First-principles data

Formula, Symmetry, Case, Functional, Result
orthorhombic Cs3Au2I, Immm, -, PBEsol, lowest optical phonon at the zone centre (negative if imaginary) 24.90 cm⁻¹; mean electronic relative permittivity 3.519; long-wavelength refractive index (mean over directions) 1.876
beta-PbO2, P42/mnm, -1.5% uniaxial strain along [100], PBEsol, lowest optical phonon at the zone centre (negative if imaginary) -27.00 cm⁻¹